Calculated properties

[r2SCAN] FeNaO2 in Fd-3m: theoretical density = 4.44 g cm⁻³, E_coh = 4.57 eV per atom [lab value: FeNaO2 (phase not stated): density 4.05 g/cm³]
[r2SCAN] ordered Cs2.5K0.5OF in P1: theoretical density = 4.27 g cm⁻³, energy above the convex hull of competing phases = 42 meV atom⁻¹, E_coh = 2.95 eV per atom
[r2SCAN] Co2CaLiB2 in Cmmm: theoretical density = 4.33 g cm⁻³, energy above the convex hull of competing phases = 188 meV atom⁻¹, E_coh = 4.32 eV per atom, D(E_F) = 0.31 per eV per atom
[r2SCAN] InMnLiS3 in R3m: theoretical density = 3.84 g cm⁻³, energy above the convex hull of competing phases = 38 meV atom⁻¹, E_coh = 3.77 eV per atom
[r2SCAN+rVV10] BaMg2P2 in P-3m1: theoretical density = 3.31 g cm⁻³, energy above the convex hull of competing phases = -120 meV atom⁻¹, E_coh = 3.72 eV per atom
[r2SCAN+rVV10] Bi2PbS4 in R-3m: theoretical density = 6.84 g cm⁻³, energy above the convex hull of competing phases = 27 meV atom⁻¹, E_coh = 3.42 eV per atom [lab value: Bi2PbS4 (galenobismutite, Pnma): density 7.04 g/cm³]
[r2SCAN] FeZn3N3 in Pm: theoretical density = 6.01 g cm⁻³, energy above the convex hull of competing phases = 42 meV atom⁻¹, E_coh = 3.37 eV per atom
[r2SCAN] Bi2K in P6_3/mmc: theoretical density = 7.00 g cm⁻³, E_coh = 2.13 eV per atom, D(E_F) = 0.44 per eV per atom